Computed values

Crystal  Case  Functional  Remark  out-of-plane IR intensity per cell [km/mol]
α-cristobalite SiO2(101) with 4.9 single silanols per nm²  band of the torsion of OH bonded to Si (mixed with the bend of OH bonded to Hf; one mode per cell) at the reacting site after the step Hf-O-H* + SiH3(NiPr2) → Hf-O-SiH3* + HNiPr2 (earlier: HfCl4 binds at O-H and loses Cl as HCl, then H2O replaces the grafted group's Cl with OH, releasing HCl (three times)), 1.6 nm² cell  rev-vdW-DF2  not checked against measurements; the product may have lower forms  3.9
clean Si(001)-2×1  band of the As-H stretch of AsH2 bonded to Si (the higher in wavenumber of 2 such; one mode per cell) at the reacting site after the step AsH3(g) → AsH2* + H* (at the two atoms of one dimer (bare Si and bare Ge)), 2.4 nm² cell  r²SCAN+rVV10  not checked against measurements; this method's intensities are noisy on Si and Ge, and weak ones by twofold or more; the product may have lower forms  3.8